2H-CrSe2 by r2SCAN+rVV10 -> volume 19 Å³ per atom
ZrTi2N3 (P-3m1) by PBE (remark: doubtful) -> mean distance from the Zr site to its 6 nearest neighbours 2.258 Å
α-LiAlO2 (R-3m), (0001) in-plane biaxial strain of +1.2% by PBE -> static permittivity 14
Ce2RuAlO6 (P4/mmm) by PBEsol -> volume 11 Å³ per atom
TiSi2C3 (I-4m2), (001) in-plane biaxial strain of -1% by HSEsol -> computed band gap 1.5 eV
CaMgHf2P4 (P4/mmm) by WC -> density of states within about 0.2 eV of the Fermi level 0.243 states/eV per atom
K2BrI (P4/mmm) by PET-MAD-S 1.6 (machine-learned potential) -> shear modulus (Hill average) 13.33 GPa, Young's modulus (Hill average) 32.71 GPa, elastic constant C11 49.41 GPa, elastic constant C12 1.21 GPa, elastic constant C13 7.11 GPa, elastic constant C33 50.17 GPa
InSb (Pmmn), -2.25% uniaxial strain parallel to [100] by PBE+D3(BJ) -> density of states within about 0.2 eV of the Fermi level 0.409 states/eV per atom